loss of the allyl radical from gaseous Zn(C3H5) by PBE0-D3(BJ)//ωB97X-D3(BJ) (remark: not checked against measurements) → bond cleavage energy at 0 K 0.10 eV
the gas-phase dissociation BHMe2 → BHMe + CH3 by ωB97M-V//ωB97X-D3(BJ) (remark: not checked against measurements) → bond cleavage energy at 0 K 4.53 eV
gas-phase dissociation Ti(NEtMe)4 → Ti(NEtMe)3 + NEtMe by ωB97M-V//ωB97X-D3(BJ) (remark: not checked against measurements) → bond cleavage energy at 0 K 3.24 eV
gas-phase dissociation Mo(NtBu)F2 → MoF2 + NtBu by ωB97M-V//ωB97X-D3(BJ) (remark: not checked against measurements) → bond cleavage energy at 0 K 4.78 eV
the gas-phase dissociation IrOBr2 → IrOBr + Br by CCSD(T)//ωB97X-D3(BJ) (remark: not checked against measurements; some of this molecule's thresholds have a large triples correction; includes a large, rough spin-orbit shift; spin-contaminated) → bond cleavage energy at 0 K 2.42 eV
the gas-phase dissociation Rh(allyl)2 → Rh(allyl) + allyl by ωB97M-V//ωB97X-D3(BJ) (remark: not checked against measurements) → bond cleavage energy at 0 K 2.50 eV
Mo(CF3)Cl5(g) dissociating to MoCl5(g) and CF3(g) by ωB97M-V//ωB97X-D3(BJ) (remark: not checked against measurements) → bond cleavage energy at 0 K 0.28 eV
reaction RuF(g) → Ru(g) + F(g) by CCSD(T)//ωB97X-D3(BJ) (remark: not checked against measurements; includes a large, rough spin-orbit shift; an atom's spin-orbit lowering may be too small) → bond cleavage energy at 0 K 4.26 eV
the gas-phase dissociation SbClBr2 → SbClBr + Br by B2GP-PLYP-D3(BJ)//ωB97X-D3(BJ) (remark: not checked against measurements) → bond cleavage energy at 0 K 2.76 eV
gas-phase dissociation BMe(NMe2)2 → BMe(NMe2) + NMe2 by B2GP-PLYP-D3(BJ)//ωB97X-D3(BJ) (remark: not checked against measurements) → bond cleavage energy at 0 K 4.59 eV
gas-phase dissociation Zn(OH)(hfac) → Zn(hfac) + OH, hfac: hexafluoroacetylacetonato by r2SCAN-D4//ωB97X-D3(BJ) (remark: not checked against measurements) → bond cleavage energy at 0 K 3.98 eV
gas-phase dissociation TiMeF2 → TiMeF + F by B2GP-PLYP-D3(BJ)//ωB97X-D3(BJ) (remark: not checked against measurements) → bond cleavage energy at 0 K 6.45 eV